First-principles data

ZrNb3Cr2Mn6 [Cm] by r²SCAN → mass per unit volume 7.35 g cm⁻³, ΔE vs. competing phases 12 meV atom⁻¹, E_coh per atom 4.33 eV/atom, D(EF) 0.67 per eV per atom
KClO3 [P-6] by r²SCAN → mass per unit volume 1.84 g cm⁻³, ΔE vs. competing phases 116 meV atom⁻¹, E_coh per atom 2.93 eV/atom; vs experiment: KClO3 (monoclinic, P21/m): density 2.32 g/cm³
rhombohedral FeF3 by r²SCAN+U → mass per unit volume 3.66 g cm⁻³, ΔE vs. competing phases -275 meV atom⁻¹; vs experiment: density 3.52 g/cm³ (D0_12)
tetragonal La5PbSi2O [I4/mcm, #140] by r²SCAN → mass per unit volume 6.25 g cm⁻³, ΔE vs. competing phases -28 meV atom⁻¹, E_coh per atom 5.19 eV/atom, D(EF) 0.56 per eV per atom
monoclinic Mn-Au-Zn compound MnAu6Zn [Cm, #8] by r²SCAN → mass per unit volume 16.07 g cm⁻³, ΔE vs. competing phases 19 meV atom⁻¹, E_coh per atom 3.33 eV/atom, D(EF) 0.26 per eV per atom
monoclinic GdIrO3 (gadolinium iridium oxide) [P21/c, #14] by r²SCAN → mass per unit volume 10.13 g cm⁻³, ΔE vs. competing phases 84 meV atom⁻¹, E_coh per atom 6.16 eV/atom, D(EF) 0.27 per eV per atom
Y4RhPt6Ge6 [Im-3m] by revTPSS → mass per unit volume 11.52 g cm⁻³, D(EF) 0.38 per eV per atom
monoclinic Bi2IrO7 (bismuth iridium oxide) [P21/c, #14] by r²SCAN+rVV10 → mass per unit volume 9.03 g cm⁻³, ΔE vs. competing phases 57 meV atom⁻¹, E_coh per atom 4.23 eV/atom, D(EF) 0.30 per eV per atom